Relaxed structures from a DFT study of an ordered alloy with Sn on 1 of 16 Ge sites in Ge (Fd-3m); neutral Ge15Sn cell of symmetry F-43m, in shear on (111) along [11-2]

They can include metastable forms, forms that only their symmetry keeps from distorting, and reference structures, such as a clean host or a free molecule. Many lattices were held, and may come from another functional.

The crystal with its guest (Ge15Sn), relaxed in r2SCAN with the lattice free:
{"group": "F-43m", "cell": {"a": 11.483}, "sites": [["Ge", "4b", 0, 0, 0.5], ["Ge", "16e", 0.1248, 0.1248, 0.3752], ["Ge", "16e", 0.1294, 0.1294, 0.8706], ["Ge", "24g", 0.0004, 0.25, 0.75], ["Sn", "4a", 0, 0, 0]]}

The crystal with its guest (Ge15Sn), relaxed in r2SCAN with its shear strain held at 1.4% and its other strains free:
{"group": "Cm", "cell": {"a": 14.001, "b": 8.134, "c": 8.17, "beta": 125.52}, "sites": [["Ge", "2a", 0.0002, 0.5, 0.0001], ["Ge", "2a", 0.3709, 0.5, 0.6121], ["Ge", "2a", 0.3709, 0.5, 0.13], ["Ge", "2a", 0.3751, 0, 0.1255], ["Ge", "2a", 0.3752, 0, 0.6249], ["Ge", "2a", 0.4997, 0.5, 0.4996], ["Ge", "2a", 0.4998, 0, 0.4996], ["Ge", "4b", 0.125, 0.2505, 0.6251], ["Ge", "4b", 0.1295, 0.2588, 0.1297], ["Ge", "4b", 0.2499, 0.2505, 0.0003], ["Ge", "4b", 0.2499, 0.2505, 0.4993], ["Sn", "2a", 0.4997, 0.5, 0.9994]]}

The crystal with its guest (Ge15Sn), relaxed in r2SCAN with its shear strain held at 3.5% and its other strains free:
{"group": "Cm", "cell": {"a": 13.917, "b": 8.153, "c": 8.248, "beta": 125.96}, "sites": [["Ge", "2a", 0.3711, 0.5, 0.6122], ["Ge", "2a", 0.3713, 0.5, 0.1306], ["Ge", "2a", 0.3753, 0, 0.1259], ["Ge", "2a", 0.3754, 0, 0.6253], ["Ge", "2a", 0.4995, 0, 0.4992], ["Ge", "2a", 0.4997, 0.5, 0.4994], ["Ge", "2a", 0.4999, 0, 0.9997], ["Ge", "4b", 0.1253, 0.2506, 0.6256], ["Ge", "4b", 0.1296, 0.2588, 0.13], ["Ge", "4b", 0.2497, 0.2505, 0.4989], ["Ge", "4b", 0.2497, 0.2506, 0.0001], ["Sn", "2a", 0.4992, 0.5, 0.9986]]}

The crystal with its guest (Ge15Sn), relaxed in r2SCAN with its shear strain held at 7% and its other strains free:
{"group": "Cm", "cell": {"a": 13.788, "b": 8.184, "c": 8.378, "beta": 126.78}, "sites": [["Ge", "2a", 0.0003, 0, 0.4996], ["Ge", "2a", 0.3719, 0.5, 0.6123], ["Ge", "2a", 0.3721, 0.5, 0.132], ["Ge", "2a", 0.3752, 0, 0.1261], ["Ge", "2a", 0.3755, 0, 0.6255], ["Ge", "2a", 0.4989, 0, 0.4984], ["Ge", "2a", 0.499, 0, 0.9988], ["Ge", "4b", 0.1261, 0.2511, 0.6265], ["Ge", "4b", 0.1297, 0.2589, 0.1305], ["Ge", "4b", 0.2492, 0.2509, 0], ["Ge", "4b", 0.2493, 0.2507, 0.4981], ["Sn", "2a", 0.4983, 0.5, 0.9971]]}

The crystal with its guest (Ge15Sn), relaxed in r2SCAN with its shear strain held at 10.5% and its other strains free:
{"group": "Cm", "cell": {"a": 13.678, "b": 8.215, "c": 8.511, "beta": 127.69}, "sites": [["Ge", "2a", 0.0008, 0, 0.4999], ["Ge", "2a", 0.3726, 0.5, 0.6126], ["Ge", "2a", 0.3729, 0.5, 0.1333], ["Ge", "2a", 0.3755, 0, 0.1266], ["Ge", "2a", 0.3757, 0, 0.6253], ["Ge", "2a", 0.498, 0, 0.9975], ["Ge", "2a", 0.4984, 0, 0.4977], ["Ge", "4b", 0.127, 0.2516, 0.6277], ["Ge", "4b", 0.1299, 0.259, 0.1309], ["Ge", "4b", 0.2487, 0.2509, 0.4972], ["Ge", "4b", 0.2488, 0.2511, 0.9999], ["Sn", "2a", 0.4973, 0.5, 0.9959]]}

The crystal with its guest (Ge15Sn), relaxed in r2SCAN with its shear strain held at 14% and its other strains free:
{"group": "Cm", "cell": {"a": 13.585, "b": 8.25, "c": 8.645, "beta": 128.7}, "sites": [["Ge", "2a", 0.0009, 0, 0.5002], ["Ge", "2a", 0.3731, 0.5, 0.6128], ["Ge", "2a", 0.3736, 0.5, 0.1345], ["Ge", "2a", 0.3759, 0, 0.6253], ["Ge", "2a", 0.3763, 0, 0.1274], ["Ge", "2a", 0.497, 0, 0.9962], ["Ge", "2a", 0.4979, 0, 0.4973], ["Ge", "4b", 0.1279, 0.2517, 0.6287], ["Ge", "4b", 0.1303, 0.2592, 0.1311], ["Ge", "4b", 0.2479, 0.2509, 0.4963], ["Ge", "4b", 0.2485, 0.251, 0.9996], ["Sn", "2a", 0.4962, 0.5, 0.9948]]}

The crystal with its guest (Ge15Sn), relaxed in r2SCAN with its shear strain held at 17.5% and its other strains free:
{"group": "Cm", "cell": {"a": 13.495, "b": 8.282, "c": 8.775, "beta": 129.76}, "sites": [["Ge", "2a", 0.0005, 0, 0.5], ["Ge", "2a", 0.3735, 0.5, 0.6131], ["Ge", "2a", 0.3742, 0.5, 0.1355], ["Ge", "2a", 0.3767, 0, 0.6261], ["Ge", "2a", 0.377, 0, 0.1283], ["Ge", "2a", 0.4963, 0, 0.9956], ["Ge", "2a", 0.4974, 0, 0.4969], ["Ge", "4b", 0.1287, 0.2517, 0.6293], ["Ge", "4b", 0.1309, 0.2591, 0.1317], ["Ge", "4b", 0.2473, 0.2506, 0.4955], ["Ge", "4b", 0.2478, 0.2507, 0.9988], ["Sn", "2a", 0.495, 0.5, 0.9939]]}

The crystal with its guest (Ge15Sn), relaxed in r2SCAN with its shear strain held at 21% and its other strains free:
{"group": "Cm", "cell": {"a": 13.421, "b": 8.314, "c": 8.905, "beta": 130.9}, "sites": [["Ge", "2a", 0.0003, 0, 0.4997], ["Ge", "2a", 0.374, 0.5, 0.6125], ["Ge", "2a", 0.3746, 0.5, 0.1364], ["Ge", "2a", 0.3778, 0, 0.6269], ["Ge", "2a", 0.3778, 0, 0.1298], ["Ge", "2a", 0.4953, 0, 0.9952], ["Ge", "2a", 0.4969, 0, 0.4967], ["Ge", "4b", 0.1298, 0.2518, 0.6302], ["Ge", "4b", 0.1316, 0.2592, 0.1322], ["Ge", "4b", 0.2466, 0.2503, 0.4948], ["Ge", "4b", 0.2469, 0.2505, 0.9981], ["Sn", "2a", 0.4933, 0.5, 0.9921]]}

The crystal with its guest (Ge15Sn), relaxed in r2SCAN with its shear strain held at 24.5% and its other strains free:
{"group": "Cm", "cell": {"a": 13.366, "b": 8.34, "c": 9.04, "beta": 132.05}, "sites": [["Ge", "2a", 0.0013, 0, 0.5009], ["Ge", "2a", 0.3756, 0.5, 0.6131], ["Ge", "2a", 0.3761, 0.5, 0.1388], ["Ge", "2a", 0.3781, 0, 0.6267], ["Ge", "2a", 0.3782, 0, 0.1303], ["Ge", "2a", 0.4929, 0, 0.9927], ["Ge", "2a", 0.4953, 0, 0.4953], ["Ge", "4b", 0.1315, 0.2527, 0.6319], ["Ge", "4b", 0.1324, 0.2599, 0.1329], ["Ge", "4b", 0.2455, 0.2507, 0.4938], ["Ge", "4b", 0.2458, 0.2508, 0.997], ["Sn", "2a", 0.4921, 0.5, 0.991]]}

The crystal with its guest (Ge15Sn), relaxed in r2SCAN with its shear strain held at 31.5% and its other strains free:
{"group": "Cm", "cell": {"a": 13.285, "b": 8.374, "c": 9.31, "beta": 134.39}, "sites": [["Ge", "2a", 0.0008, 0, 0.501], ["Ge", "2a", 0.3769, 0.5, 0.6126], ["Ge", "2a", 0.3774, 0.5, 0.1418], ["Ge", "2a", 0.3809, 0, 0.6288], ["Ge", "2a", 0.3814, 0, 0.1335], ["Ge", "2a", 0.4906, 0, 0.9903], ["Ge", "2a", 0.4935, 0, 0.4935], ["Ge", "4b", 0.1346, 0.2597, 0.1346], ["Ge", "4b", 0.135, 0.2531, 0.6351], ["Ge", "4b", 0.2429, 0.25, 0.4914], ["Ge", "4b", 0.2433, 0.25, 0.9948], ["Sn", "2a", 0.4869, 0.5, 0.9867]]}

The crystal with its guest (Ge15Sn), relaxed in r2SCAN with its shear strain held at 35% and its other strains free:
{"group": "Cm", "cell": {"a": 13.203, "b": 8.401, "c": 9.261, "beta": 134.42}, "sites": [["Ge", "2a", 0.0004, 0.5, 0.4984], ["Ge", "2a", 0.2348, 0.5, 0.8557], ["Ge", "2a", 0.2474, 0, 0.8653], ["Ge", "2a", 0.2522, 0.5, 0.3702], ["Ge", "2a", 0.2655, 0, 0.3864], ["Ge", "2a", 0.4999, 0.5, 0.5077], ["Ge", "2a", 0.5, 0, 0.0123], ["Ge", "4b", 0.2478, 0.2502, 0.0058], ["Ge", "4b", 0.2522, 0.2498, 0.5103], ["Ge", "4b", 0.4998, 0.2537, 0.3624], ["Ge", "4b", 0.4999, 0.2401, 0.8651], ["Sn", "2a", 0.0004, 0, 0.0168]]}

The crystal with its guest (Ge15Sn), relaxed in r2SCAN with its shear strain held at 38.5% and its other strains free:
{"group": "Cm", "cell": {"a": 13.126, "b": 8.405, "c": 9.053, "beta": 133.2}, "sites": [["Ge", "2a", 0.0003, 0.5, 0.4972], ["Ge", "2a", 0.0004, 0, 0.5103], ["Ge", "2a", 0.2328, 0.5, 0.8521], ["Ge", "2a", 0.2473, 0, 0.8639], ["Ge", "2a", 0.2519, 0.5, 0.3678], ["Ge", "2a", 0.2665, 0, 0.3859], ["Ge", "2a", 0.4998, 0, 0.0142], ["Ge", "4b", 0.2476, 0.2502, 0.0074], ["Ge", "4b", 0.2532, 0.25, 0.5128], ["Ge", "4b", 0.4997, 0.2404, 0.8638], ["Ge", "4b", 0.4999, 0.2546, 0.3595], ["Sn", "2a", 0.0005, 0, 0.0216]]}

The crystal with its guest (Ge15Sn), relaxed in r2SCAN with its shear strain held at 28% and its other strains free:
{"group": "Cm", "cell": {"a": 13.31, "b": 8.351, "c": 9.169, "beta": 133.22}, "sites": [["Ge", "2a", 0.0011, 0, 0.5007], ["Ge", "2a", 0.376, 0.5, 0.6124], ["Ge", "2a", 0.3768, 0.5, 0.1403], ["Ge", "2a", 0.3795, 0, 0.6278], ["Ge", "2a", 0.3798, 0, 0.1321], ["Ge", "2a", 0.4919, 0, 0.9916], ["Ge", "2a", 0.4947, 0, 0.4948], ["Ge", "4b", 0.1333, 0.2528, 0.6337], ["Ge", "4b", 0.1335, 0.2596, 0.1337], ["Ge", "4b", 0.2441, 0.2503, 0.4926], ["Ge", "4b", 0.2446, 0.2503, 0.9959], ["Sn", "2a", 0.4893, 0.5, 0.9884]]}

The crystal with its guest (Ge15Sn), relaxed in PBEsol with the lattice free:
{"group": "F-43m", "cell": {"a": 11.468}, "sites": [["Ge", "4b", 0, 0, 0.5], ["Ge", "16e", 0.1248, 0.1248, 0.6248], ["Ge", "16e", 0.1294, 0.1294, 0.1294], ["Ge", "24g", 0.0002, 0.25, 0.25], ["Sn", "4a", 0, 0, 0]]}

The crystal with its guest (Ge15Sn), relaxed in PBEsol with its shear strain held at 1.4% and its other strains free:
{"group": "Cm", "cell": {"a": 13.986, "b": 8.125, "c": 8.161, "beta": 125.52}, "sites": [["Ge", "2a", 0, 0.5, 0.9999], ["Ge", "2a", 0.3707, 0.5, 0.6118], ["Ge", "2a", 0.3708, 0.5, 0.13], ["Ge", "2a", 0.3753, 0, 0.1258], ["Ge", "2a", 0.3753, 0, 0.6251], ["Ge", "2a", 0.4998, 0.5, 0.4996], ["Ge", "2a", 0.4999, 0, 0.4997], ["Ge", "4b", 0.1251, 0.2505, 0.6253], ["Ge", "4b", 0.1295, 0.2589, 0.1297], ["Ge", "4b", 0.2498, 0.2502, 0.4993], ["Ge", "4b", 0.2499, 0.2503, 0.0001], ["Sn", "2a", 0.4996, 0.5, 0.9992]]}

The crystal with its guest (Ge15Sn), relaxed in PBEsol with its shear strain held at 3.5% and its other strains free:
{"group": "Cm", "cell": {"a": 13.9, "b": 8.141, "c": 8.238, "beta": 125.95}, "sites": [["Ge", "2a", 0.371, 0.5, 0.6118], ["Ge", "2a", 0.3712, 0.5, 0.1308], ["Ge", "2a", 0.3755, 0, 0.1262], ["Ge", "2a", 0.3755, 0, 0.6254], ["Ge", "2a", 0.4996, 0, 0.4992], ["Ge", "2a", 0.4996, 0, 0.9993], ["Ge", "2a", 0.5, 0.5, 0.4995], ["Ge", "4b", 0.1255, 0.2506, 0.6259], ["Ge", "4b", 0.1297, 0.2588, 0.1301], ["Ge", "4b", 0.2496, 0.2502, 0.4988], ["Ge", "4b", 0.2496, 0.2503, 0.9999], ["Sn", "2a", 0.499, 0.5, 0.9982]]}

The crystal with its guest (Ge15Sn), relaxed in PBEsol with its shear strain held at 7% and its other strains free:
{"group": "Cm", "cell": {"a": 13.768, "b": 8.174, "c": 8.366, "beta": 126.76}, "sites": [["Ge", "2a", 0.0002, 0, 0.4995], ["Ge", "2a", 0.3715, 0.5, 0.612], ["Ge", "2a", 0.3719, 0.5, 0.1321], ["Ge", "2a", 0.3758, 0, 0.1269], ["Ge", "2a", 0.3758, 0, 0.6257], ["Ge", "2a", 0.4988, 0, 0.9984], ["Ge", "2a", 0.4991, 0, 0.4986], ["Ge", "4b", 0.1262, 0.2509, 0.6269], ["Ge", "4b", 0.1299, 0.2588, 0.1306], ["Ge", "4b", 0.249, 0.2503, 0.4979], ["Ge", "4b", 0.2492, 0.2504, 0.9997], ["Sn", "2a", 0.498, 0.5, 0.9967]]}

The crystal with its guest (Ge15Sn), relaxed in PBEsol with its shear strain held at 10.5% and its other strains free:
{"group": "Cm", "cell": {"a": 13.66, "b": 8.207, "c": 8.499, "beta": 127.71}, "sites": [["Ge", "2a", 0.0004, 0, 0.4996], ["Ge", "2a", 0.372, 0.5, 0.6121], ["Ge", "2a", 0.3726, 0.5, 0.1331], ["Ge", "2a", 0.3762, 0, 0.1274], ["Ge", "2a", 0.3762, 0, 0.6261], ["Ge", "2a", 0.498, 0, 0.9975], ["Ge", "2a", 0.4985, 0, 0.498], ["Ge", "4b", 0.127, 0.2512, 0.6278], ["Ge", "4b", 0.1303, 0.2589, 0.1311], ["Ge", "4b", 0.2485, 0.2502, 0.4971], ["Ge", "4b", 0.2488, 0.2505, 0.9993], ["Sn", "2a", 0.4969, 0.5, 0.9954]]}

The crystal with its guest (Ge15Sn), relaxed in PBEsol with its shear strain held at 14% and its other strains free:
{"group": "Cm", "cell": {"a": 13.561, "b": 8.241, "c": 8.629, "beta": 128.73}, "sites": [["Ge", "2a", 0.0006, 0, 0.4999], ["Ge", "2a", 0.3727, 0.5, 0.6123], ["Ge", "2a", 0.3732, 0.5, 0.1344], ["Ge", "2a", 0.3767, 0, 0.1281], ["Ge", "2a", 0.3767, 0, 0.6264], ["Ge", "2a", 0.4971, 0, 0.9966], ["Ge", "2a", 0.4979, 0, 0.4973], ["Ge", "4b", 0.128, 0.2516, 0.6287], ["Ge", "4b", 0.1308, 0.259, 0.1316], ["Ge", "4b", 0.2478, 0.2502, 0.4964], ["Ge", "4b", 0.2481, 0.2504, 0.9987], ["Sn", "2a", 0.4957, 0.5, 0.9943]]}

The crystal with its guest (Ge15Sn), relaxed in PBEsol with its shear strain held at 17.5% and its other strains free:
{"group": "Cm", "cell": {"a": 13.471, "b": 8.274, "c": 8.757, "beta": 129.81}, "sites": [["Ge", "2a", 0.001, 0, 0.5003], ["Ge", "2a", 0.3733, 0.5, 0.6119], ["Ge", "2a", 0.3739, 0.5, 0.1358], ["Ge", "2a", 0.3774, 0, 0.129], ["Ge", "2a", 0.3774, 0, 0.6267], ["Ge", "2a", 0.4958, 0, 0.9953], ["Ge", "2a", 0.4973, 0, 0.4968], ["Ge", "4b", 0.1293, 0.252, 0.6299], ["Ge", "4b", 0.1312, 0.2591, 0.1321], ["Ge", "4b", 0.2471, 0.2501, 0.4956], ["Ge", "4b", 0.2474, 0.2503, 0.9983], ["Sn", "2a", 0.4939, 0.5, 0.9925]]}

The crystal with its guest (Ge15Sn), relaxed in PBEsol with its shear strain held at 21% and its other strains free:
{"group": "Cm", "cell": {"a": 13.395, "b": 8.297, "c": 8.884, "beta": 130.95}, "sites": [["Ge", "2a", 0.0015, 0, 0.501], ["Ge", "2a", 0.374, 0.5, 0.6115], ["Ge", "2a", 0.3747, 0.5, 0.1376], ["Ge", "2a", 0.3784, 0, 0.6273], ["Ge", "2a", 0.3785, 0, 0.1305], ["Ge", "2a", 0.4942, 0, 0.9937], ["Ge", "2a", 0.4964, 0, 0.4961], ["Ge", "4b", 0.1311, 0.2525, 0.6315], ["Ge", "4b", 0.132, 0.2592, 0.1327], ["Ge", "4b", 0.246, 0.2499, 0.4944], ["Ge", "4b", 0.2463, 0.25, 0.9973], ["Sn", "2a", 0.4917, 0.5, 0.9905]]}

The crystal with its guest (Ge15Sn), relaxed in PBEsol with its shear strain held at 28% and its other strains free:
{"group": "Cm", "cell": {"a": 13.271, "b": 8.329, "c": 9.141, "beta": 133.27}, "sites": [["Ge", "2a", 0.0029, 0, 0.5026], ["Ge", "2a", 0.3763, 0.5, 0.6112], ["Ge", "2a", 0.3766, 0.5, 0.1418], ["Ge", "2a", 0.3809, 0, 0.1331], ["Ge", "2a", 0.381, 0, 0.6292], ["Ge", "2a", 0.4906, 0, 0.9905], ["Ge", "2a", 0.4941, 0, 0.494], ["Ge", "4b", 0.1336, 0.2592, 0.1339], ["Ge", "4b", 0.1352, 0.2537, 0.6354], ["Ge", "4b", 0.2435, 0.2496, 0.4917], ["Ge", "4b", 0.2436, 0.2497, 0.9951], ["Sn", "2a", 0.4859, 0.5, 0.9854]]}

The crystal with its guest (Ge15Sn), relaxed in PBEsol with its shear strain held at 31.5% and its other strains free:
{"group": "Cm", "cell": {"a": 13.21, "b": 8.362, "c": 9.264, "beta": 134.43}, "sites": [["Ge", "2a", 0.0037, 0, 0.5037], ["Ge", "2a", 0.3774, 0.5, 0.6112], ["Ge", "2a", 0.3776, 0.5, 0.1439], ["Ge", "2a", 0.3823, 0, 0.6303], ["Ge", "2a", 0.3824, 0, 0.1345], ["Ge", "2a", 0.4888, 0, 0.9887], ["Ge", "2a", 0.4929, 0, 0.4929], ["Ge", "4b", 0.1341, 0.259, 0.1342], ["Ge", "4b", 0.1375, 0.2543, 0.6376], ["Ge", "4b", 0.2423, 0.2494, 0.4902], ["Ge", "4b", 0.2424, 0.2495, 0.9944], ["Sn", "2a", 0.4822, 0.5, 0.982]]}

The crystal with its guest (Ge15Sn), relaxed in PBEsol with its shear strain held at 24.5% and its other strains free:
{"group": "Cm", "cell": {"a": 13.327, "b": 8.316, "c": 9.013, "beta": 132.09}, "sites": [["Ge", "2a", 0.0018, 0, 0.5016], ["Ge", "2a", 0.3745, 0.5, 0.6108], ["Ge", "2a", 0.3758, 0.5, 0.1398], ["Ge", "2a", 0.3797, 0, 0.1318], ["Ge", "2a", 0.3798, 0, 0.6283], ["Ge", "2a", 0.4926, 0, 0.9923], ["Ge", "2a", 0.4953, 0, 0.495], ["Ge", "4b", 0.1329, 0.2529, 0.6333], ["Ge", "4b", 0.133, 0.2592, 0.1334], ["Ge", "4b", 0.2446, 0.2495, 0.4931], ["Ge", "4b", 0.2451, 0.2499, 0.9962], ["Sn", "2a", 0.4892, 0.5, 0.9882]]}

The crystal with its guest (Ge15Sn), relaxed in RPBE with the lattice free:
{"group": "F-43m", "cell": {"a": 11.76}, "sites": [["Ge", "4b", 0, 0, 0.5], ["Ge", "16e", 0.1248, 0.1248, 0.6248], ["Ge", "16e", 0.1293, 0.1293, 0.1293], ["Ge", "24g", 0.0005, 0.25, 0.25], ["Sn", "4a", 0, 0, 0]]}

The crystal with its guest (Ge15Sn), relaxed in RPBE with its shear strain held at 1.4% and its other strains free:
{"group": "Cm", "cell": {"a": 14.338, "b": 8.325, "c": 8.367, "beta": 125.51}, "sites": [["Ge", "2a", 0.0002, 0.5, 0.0001], ["Ge", "2a", 0.3709, 0.5, 0.6123], ["Ge", "2a", 0.371, 0.5, 0.1298], ["Ge", "2a", 0.3753, 0, 0.1259], ["Ge", "2a", 0.3753, 0, 0.625], ["Ge", "2a", 0.4996, 0.5, 0.4994], ["Ge", "2a", 0.4998, 0, 0.4997], ["Ge", "4b", 0.125, 0.2505, 0.6252], ["Ge", "4b", 0.1294, 0.2586, 0.1296], ["Ge", "4b", 0.2498, 0.2504, 0.4991], ["Ge", "4b", 0.2499, 0.2505, 0.0003], ["Sn", "2a", 0.4996, 0.5, 0.9993]]}

The crystal with its guest (Ge15Sn), relaxed in RPBE with its shear strain held at 3.5% and its other strains free:
{"group": "Cm", "cell": {"a": 14.252, "b": 8.347, "c": 8.446, "beta": 125.94}, "sites": [["Ge", "2a", 0.3712, 0.5, 0.6125], ["Ge", "2a", 0.3713, 0.5, 0.1305], ["Ge", "2a", 0.3754, 0, 0.1262], ["Ge", "2a", 0.3755, 0, 0.6253], ["Ge", "2a", 0.4996, 0, 0.4993], ["Ge", "2a", 0.4997, 0.5, 0.4993], ["Ge", "2a", 0.4998, 0, 0.9996], ["Ge", "4b", 0.1254, 0.2507, 0.6257], ["Ge", "4b", 0.1295, 0.2586, 0.1299], ["Ge", "4b", 0.2496, 0.2504, 0.4987], ["Ge", "4b", 0.2497, 0.2505, 0.0001], ["Sn", "2a", 0.4992, 0.5, 0.9985]]}

The crystal with its guest (Ge15Sn), relaxed in RPBE with its shear strain held at 7% and its other strains free:
{"group": "Cm", "cell": {"a": 14.118, "b": 8.377, "c": 8.58, "beta": 126.74}, "sites": [["Ge", "2a", 0.3716, 0.5, 0.6127], ["Ge", "2a", 0.372, 0.5, 0.1317], ["Ge", "2a", 0.3757, 0, 0.1268], ["Ge", "2a", 0.3758, 0, 0.6256], ["Ge", "2a", 0.4992, 0, 0.9988], ["Ge", "2a", 0.4992, 0, 0.4987], ["Ge", "2a", 0.4998, 0.5, 0.4992], ["Ge", "4b", 0.126, 0.2509, 0.6266], ["Ge", "4b", 0.1297, 0.2586, 0.1304], ["Ge", "4b", 0.2492, 0.2504, 0.4979], ["Ge", "4b", 0.2493, 0.2506, 0.9998], ["Sn", "2a", 0.4983, 0.5, 0.9971]]}

The crystal with its guest (Ge15Sn), relaxed in RPBE with its shear strain held at 10.5% and its other strains free:
{"group": "Cm", "cell": {"a": 13.995, "b": 8.41, "c": 8.711, "beta": 127.64}, "sites": [["Ge", "2a", 0.3721, 0.5, 0.6129], ["Ge", "2a", 0.3725, 0.5, 0.1327], ["Ge", "2a", 0.3761, 0, 0.6259], ["Ge", "2a", 0.3761, 0, 0.1274], ["Ge", "2a", 0.4985, 0, 0.998], ["Ge", "2a", 0.4987, 0, 0.4982], ["Ge", "2a", 0.4999, 0.5, 0.4992], ["Ge", "4b", 0.1267, 0.2511, 0.6273], ["Ge", "4b", 0.1301, 0.2587, 0.1308], ["Ge", "4b", 0.2487, 0.2504, 0.4971], ["Ge", "4b", 0.2489, 0.2506, 0.9995], ["Sn", "2a", 0.4974, 0.5, 0.996]]}

The crystal with its guest (Ge15Sn), relaxed in RPBE with its shear strain held at 14% and its other strains free:
{"group": "Cm", "cell": {"a": 13.91, "b": 8.449, "c": 8.855, "beta": 128.65}, "sites": [["Ge", "2a", 0.0003, 0, 0.4997], ["Ge", "2a", 0.3725, 0.5, 0.6126], ["Ge", "2a", 0.3735, 0.5, 0.1339], ["Ge", "2a", 0.3762, 0, 0.1276], ["Ge", "2a", 0.3766, 0, 0.6262], ["Ge", "2a", 0.4976, 0, 0.9972], ["Ge", "2a", 0.4983, 0, 0.4977], ["Ge", "4b", 0.1276, 0.2514, 0.6284], ["Ge", "4b", 0.1302, 0.2587, 0.1311], ["Ge", "4b", 0.2481, 0.2504, 0.4964], ["Ge", "4b", 0.2485, 0.2508, 0.9995], ["Sn", "2a", 0.4961, 0.5, 0.9944]]}

The crystal with its guest (Ge15Sn), relaxed in RPBE with its shear strain held at 17.5% and its other strains free:
{"group": "Cm", "cell": {"a": 13.826, "b": 8.49, "c": 8.993, "beta": 129.71}, "sites": [["Ge", "2a", 0.0002, 0, 0.4997], ["Ge", "2a", 0.3731, 0.5, 0.613], ["Ge", "2a", 0.3738, 0.5, 0.1348], ["Ge", "2a", 0.3768, 0, 0.1284], ["Ge", "2a", 0.377, 0, 0.6264], ["Ge", "2a", 0.4969, 0, 0.9964], ["Ge", "2a", 0.4978, 0, 0.4972], ["Ge", "4b", 0.1284, 0.2515, 0.629], ["Ge", "4b", 0.1308, 0.2588, 0.1317], ["Ge", "4b", 0.2475, 0.2504, 0.4958], ["Ge", "4b", 0.2478, 0.2507, 0.9988], ["Sn", "2a", 0.4951, 0.5, 0.9937]]}

The crystal with its guest (Ge15Sn), relaxed in RPBE with its shear strain held at 21% and its other strains free:
{"group": "Cm", "cell": {"a": 13.764, "b": 8.518, "c": 9.134, "beta": 130.83}, "sites": [["Ge", "2a", 0.0002, 0, 0.4997], ["Ge", "2a", 0.374, 0.5, 0.6132], ["Ge", "2a", 0.3743, 0.5, 0.136], ["Ge", "2a", 0.3778, 0, 0.1295], ["Ge", "2a", 0.3778, 0, 0.6268], ["Ge", "2a", 0.4956, 0, 0.9952], ["Ge", "2a", 0.4969, 0, 0.4964], ["Ge", "4b", 0.1297, 0.2518, 0.63], ["Ge", "4b", 0.1317, 0.259, 0.1325], ["Ge", "4b", 0.2467, 0.2503, 0.495], ["Ge", "4b", 0.2468, 0.2504, 0.9978], ["Sn", "2a", 0.4937, 0.5, 0.9926]]}

The crystal with its guest (Ge15Sn), relaxed in RPBE with its shear strain held at 28% and its other strains free:
{"group": "Cm", "cell": {"a": 13.648, "b": 8.543, "c": 9.4, "beta": 133.2}, "sites": [["Ge", "2a", 0.0009, 0, 0.5007], ["Ge", "2a", 0.3756, 0.5, 0.6121], ["Ge", "2a", 0.3759, 0.5, 0.1397], ["Ge", "2a", 0.3805, 0, 0.6285], ["Ge", "2a", 0.3805, 0, 0.1327], ["Ge", "2a", 0.4922, 0, 0.9919], ["Ge", "2a", 0.4949, 0, 0.4947], ["Ge", "4b", 0.1334, 0.2527, 0.6337], ["Ge", "4b", 0.1335, 0.2592, 0.1338], ["Ge", "4b", 0.2442, 0.2498, 0.4928], ["Ge", "4b", 0.2444, 0.2498, 0.9956], ["Sn", "2a", 0.4885, 0.5, 0.988]]}

The crystal with its guest (Ge15Sn), relaxed in RPBE with its shear strain held at 31.5% and its other strains free:
{"group": "Cm", "cell": {"a": 13.607, "b": 8.567, "c": 9.536, "beta": 134.38}, "sites": [["Ge", "2a", 0.0015, 0, 0.5014], ["Ge", "2a", 0.3768, 0.5, 0.1417], ["Ge", "2a", 0.3772, 0.5, 0.6125], ["Ge", "2a", 0.3816, 0, 0.6295], ["Ge", "2a", 0.3817, 0, 0.1338], ["Ge", "2a", 0.4904, 0, 0.9903], ["Ge", "2a", 0.4936, 0, 0.4935], ["Ge", "4b", 0.1343, 0.2593, 0.1343], ["Ge", "4b", 0.1354, 0.2533, 0.6354], ["Ge", "4b", 0.243, 0.2497, 0.9945], ["Ge", "4b", 0.2431, 0.2497, 0.4915], ["Sn", "2a", 0.4856, 0.5, 0.9857]]}

The crystal with its guest (Ge15Sn), relaxed in RPBE with its shear strain held at 35% and its other strains free:
{"group": "Cm", "cell": {"a": 13.522, "b": 8.585, "c": 9.485, "beta": 134.42}, "sites": [["Ge", "2a", 0.0001, 0.5, 0.4978], ["Ge", "2a", 0.0001, 0, 0.5077], ["Ge", "2a", 0.0001, 0.5, 0.012], ["Ge", "2a", 0.2339, 0.5, 0.8557], ["Ge", "2a", 0.2477, 0, 0.8644], ["Ge", "2a", 0.2522, 0.5, 0.3691], ["Ge", "2a", 0.2659, 0, 0.3876], ["Ge", "4b", 0.2479, 0.2495, 0.0062], ["Ge", "4b", 0.2523, 0.2504, 0.5107], ["Ge", "4b", 0.4999, 0.2407, 0.8649], ["Ge", "4b", 0.4999, 0.2538, 0.3618], ["Sn", "2a", 0.0001, 0, 0.0185]]}

The crystal with its guest (Ge15Sn), relaxed in RPBE with its shear strain held at 24.5% and its other strains free:
{"group": "Cm", "cell": {"a": 13.69, "b": 8.53, "c": 9.261, "beta": 132.02}, "sites": [["Ge", "2a", 0.0006, 0, 0.5003], ["Ge", "2a", 0.3747, 0.5, 0.6125], ["Ge", "2a", 0.375, 0.5, 0.1378], ["Ge", "2a", 0.3791, 0, 0.1312], ["Ge", "2a", 0.3792, 0, 0.6276], ["Ge", "2a", 0.4938, 0, 0.9934], ["Ge", "2a", 0.4959, 0, 0.4955], ["Ge", "4b", 0.1315, 0.2523, 0.6318], ["Ge", "4b", 0.1325, 0.2593, 0.1332], ["Ge", "4b", 0.2456, 0.25, 0.494], ["Ge", "4b", 0.2456, 0.2501, 0.9966], ["Sn", "2a", 0.4915, 0.5, 0.9906]]}
